Computed values

compound  space group  system  theory  remark  highest-frequency Γ mode without LO–TO splitting [cm⁻¹]
L12 TiCo3  Pm-3m  +1.5% biaxial strain in the (001) plane  MEAM (force field)  without LO-TO splitting  274
rhombohedral InGa<sub>3</sub>PAs<sub>3</sub>  R3m  +3% [1-100] uniaxial strain  GAM  without LO-TO splitting  312
orthorhombic ZrPd<sub>2</sub> intermetallic  Fddd  -  PBEsol  without LO-TO splitting  209
orthorhombic InAl<sub>2</sub>P<sub>2</sub>As  Imm2  -  PBEsol  without LO-TO splitting  429
rhombohedral ordered Ge<sub>0.5</sub>Si<sub>5.5</sub>C  R3m  uniaxial [0001] strain of -2.4%, laterally clamped  r2SCAN  without LO-TO splitting  766
Sc3PtGa2Al3  P-62m  -  PBEsol  without LO-TO splitting  371
MgCdZn2Te4  P-42m  -  PBEsol  without LO-TO splitting  265
CrMo3Ru2  R-3m  +2.4% biaxial strain in the (11-20) plane, other dimensions held  MACE-MPA-0 (machine-learned potential)  without LO-TO splitting  186